DFT results

- amorphous phase of In-Ga-Zn-O with 2:1:2 cation stoichiometry, O atom (neighbours In at 2.05 Å (which has 5 O), In at 2.08 Å (5 O), In at 2.15 Å (6 O)), defect-free, quenched sample 3, 1 eV broadening, energy scale calibrated to ZnO's measured peak: r2SCAN with a full core hole (remark: not checked against measurements; a learned potential made the glass) O K-edge absorption intensity at the top of peak 1 of 3 (as a cross section) 0.80 Mb, O K-edge XAS peak cross-section (peak 2 of 3) 0.83 Mb, O K-edge absorption cross section at the 3rd of 3 peaks 0.51 Mb
- amorphous phase of In-Ga-Zn-O with 5:1:6 cation stoichiometry, O atom (neighbours Zn at 1.97 Å (which has 4 O), Zn at 1.97 Å (4 O), In at 2.09 Å (5 O), In at 2.15 Å (5 O)), defect-free, quenched sample 2, 1 eV broadening, energy scale calibrated to ZnO's measured peak: r2SCAN with half a core hole (remark: not checked against measurements; a learned potential made the glass) O K-edge absorption intensity at the top of peak 1 of 3 (as a cross section) 1.04 Mb, O K-edge XAS peak cross-section (peak 2 of 3) 1.27 Mb, O K-edge absorption cross section at the 3rd of 3 peaks 0.45 Mb